Br$_{2}$ on clean TiN(100) (coverage 0.86 per nm², reacted: split into 2 × Br (on Ti), 1 Br-Br bond opened) was studied in RPBE, where its shortest bond from adsorbate Br to surface Ti equals 2.55 Å.